Within DFT-r2SCAN, Pt on Si's site next to interstitial Li in diamond cubic Si (Fd-3m) (in its lowest form at each charge) (remark: the spin is unsure) is found to have a lowest principal value of the force dipole tensor at defect charge q = 0 (positive when it dilates the crystal) of -3.5 eV, an intermediate eigenvalue of the elastic dipole tensor in charge state 0 (positive for lattice expansion) of 2.0 eV and a largest eigenvalue of the defect force-dipole tensor at charge 0 (positive when the defect expands the lattice) of 9.6 eV. the elementary step WO<sub>2</sub>Cl<sub>2</sub>* → WOCl<sub>2</sub>* + O* on the Si termination of tetragonal WSi<sub>2</sub>(112) at 7.2 nm⁻² H precoverage (cell cross-section 1.24 nm^2) was studied in harmonic transition-state theory on RPBE//rev-vdW-DF2 (remark: the layer rearranges into a higher form than its reference, and a lower one may exist; may be too fast, as any rise to the separated fragments isn't counted), where its log10(k<sub>f</sub>/s⁻¹) at 200 °C equals 2.0, its log10(k<sub>f</sub>/s⁻¹) at 300 °C equals 3.9 and its log10(k<sub>f</sub>/s⁻¹) at 400 °C equals 5.1.